Simulation summary

Crystal & Space group & System & Theory & Result & lab value \\
\hline
hexagonal Ag2O & P-3m1 & - & PET-OMat-S (machine-learned potential) & Voigt–Reuss–Hill shear modulus 27.08 GPa; isotropic Young's modulus in the Voigt–Reuss–Hill (VRH) scheme 74.16 GPa; elastic tensor component C11 115.5 GPa; elastic tensor component C12 62.28 GPa; elastic tensor component C13 95.66 GPa; elastic tensor component C33 167.7 GPa & - \\
trigonal Hg2STe & P3m1 & - & DFT (LDA) & Voigt–Reuss–Hill shear modulus 10.71 GPa; isotropic Young's modulus in the Voigt–Reuss–Hill (VRH) scheme 30.24 GPa; elastic tensor component C11 71.11 GPa; elastic tensor component C33 87.59 GPa; elastic tensor component C44 9.83 GPa; shear sound speed (polycrystalline) 1.158 km s⁻¹ & - \\
hexagonal LiI & - & - & DFT-PBEsol & Voigt–Reuss–Hill shear modulus 4.60 GPa; isotropic Young's modulus in the Voigt–Reuss–Hill (VRH) scheme 12.59 GPa; elastic tensor component C11 22.13 GPa; elastic tensor component C12 13.26 GPa; elastic tensor component C13 12.19 GPa & LiI (NaCl structure, Fm-3m): shear modulus = 10.89 GPa (polycrystal, 298 K, Voigt-Reuss-Hill average of single-crystal constants, from single-crystal elastic constants), Young's modulus = 27.45 GPa (polycrystal, 298 K, Voigt-Reuss-Hill average of single-crystal constants, from single-crystal elastic constants) \\
cubic PbSb & Fm-3m & in the unit cell of PbBi & PET-OMat-S (machine-learned potential) & Voigt–Reuss–Hill shear modulus 10.10 GPa; isotropic Young's modulus in the Voigt–Reuss–Hill (VRH) scheme 27.74 GPa; elastic tensor component C11 71.19 GPa; elastic tensor component C12 19.47 GPa; elastic tensor component C44 4.72 GPa; Poisson's ratio ν_H in the Hill approximation 0.374 & - \\
trigonal AlInN2 & P3m1 & - & DFT-PBE & Voigt–Reuss–Hill shear modulus 74.49 GPa; isotropic Young's modulus in the Voigt–Reuss–Hill (VRH) scheme 191.4 GPa; elastic tensor component C11 246.6 GPa; elastic tensor component C12 96.27 GPa; elastic tensor component C13 84.33 GPa & - \\
Ba2MnFeO6 & P4/mmm & - & SevenNet-0 (machine-learned potential) & Voigt–Reuss–Hill shear modulus 56.74 GPa; isotropic Young's modulus in the Voigt–Reuss–Hill (VRH) scheme 147.9 GPa; elastic tensor component C11 170.8 GPa; elastic tensor component C12 97.99 GPa; elastic tensor component C13 102.5 GPa; elastic tensor component C33 182.2 GPa & - \\
InAgCu2 & P-3m1 & - & PET-OMat-S (machine-learned potential) & Voigt–Reuss–Hill shear modulus 19.09 GPa; isotropic Young's modulus in the Voigt–Reuss–Hill (VRH) scheme 53.20 GPa; elastic tensor component C11 97.48 GPa; elastic tensor component C12 69.58 GPa; elastic tensor component C13 73.26 GPa; elastic tensor component C33 131.7 GPa & - \\
orthorhombic Al2In2PAs3 & Pmm2 & in the unit cell of In2Al2PSb3 & MACE-MPA-0+D3(BJ) (machine-learned potential) & Voigt–Reuss–Hill shear modulus 26.20 GPa; isotropic Young's modulus in the Voigt–Reuss–Hill (VRH) scheme 61.37 GPa; Poisson's ratio ν_H in the Hill approximation 0.171; longitudinal sound speed in the polycrystalline material 4.137 km s⁻¹; shear sound speed (polycrystalline) 2.606 km s⁻¹; Debye temperature Θ_D from the average sound velocity 277.9 K & - \\